Calculated properties

CoNiAl2 in P4/mmm, under +3% shear between [100] and [001]; GGA-PBE; average DOS within approximately ±0.2 eV of the Fermi level: 0.461 states/eV per atom; avg. Fermi velocity v_F: 4.855 10⁵ m/s; degree of spin polarisation around E_F: 19.35 %; highest spin moment of any atom: 0.522 μB; energy difference ΔE with respect to the unstrained lattice: 4.227 meV per atom; shear stress: 3.771 GPa